First-principles data

Task: estimate the r²SCAN+rVV10 result for a surface Zn atom (bonded to 2 O and 2 F, and to O of the adsorbate; 2.6 Å below the adsorbate-free surface's top heavy atom) beside intact adsorbed acetic acid on fluorinated ZnO(10-10) (wurtzite) with F at 11.9 per nm² (surface coverage 0.75 nm⁻²) (remark: the surface is metastable, as it has a lower form).
Answer: shortest Zn–O bond length 1.91 Å, longest Zn-O bond distance 2.01 Å, shortest Zn–F bond length 1.99 Å, longest Zn-F bond distance 2.04 Å and d(Zn–O_ads) 2.18 Å